First-principles data

the (110) surface of monoclinic (P21/c) Hf0.5Zr0.5O2, with water at a chemical potential of -1.5 eV from a free molecule's energy at 0 K, lowest termination found
functional: r²SCAN+rVV10
remark: not checked against measurements
water coverage: 5.2 H2O per nm²

(010) face of HfO2 in the monoclinic P21/c phase, with water at a chemical potential of -1.5 eV from a free molecule's energy at 0 K, lowest termination found
functional: r²SCAN+rVV10
remark: not checked against measurements
water coverage: 7.6 H2O per nm²

(101) surface of ferroelectric orthorhombic ZrO2 (Pca2_1), polar axis c, with water at a chemical potential of -1.5 eV from a free molecule's energy at 0 K, lowest termination found, mean of both sides, with H⁺ taken off on the polarization's positive face and H⁺ added on its negative one
functional: r²SCAN+rVV10
remark: not checked against measurements
water coverage: 5.4 H2O per nm²